We ran r2SCAN+rVV10 on 2D NbOI<sub>2</sub> (monolayer, NbOI<sub>2</sub> prototype) (at +2% strain along the halogen-bridged axis with the other axis held, in a form with the cell's two metals shifted opposite ways, on the polar form's lattice) (remark: not checked against measurements) and found that its energy relative to the polar form is 3.22 meV per 8-atom cell.